Simulation summary

Formula; Case; Functional; Remark; Core-level Ru 3d5/2 binding energy (from the Fermi level, calibrated to one measured line) [eV]; Core-level Ru 3d5/2 binding-energy shift (relative to the substrate's own line) [eV]
clean Ru(0001) surface; "surface Ru atom (bonded to 9 Ru, and to Cl of the adsorbate; level with the adsorbate-free surface's top heavy atom; one of 3 alike) beside intact adsorbed SiCl4, coverage 0.99 per nm²"; RPBE ΔSCF on r2SCAN+rVV10 geometries; "its lab check passed, but had no case like this; at best metastable, as a reacted form is lower"; 279.67; -0.32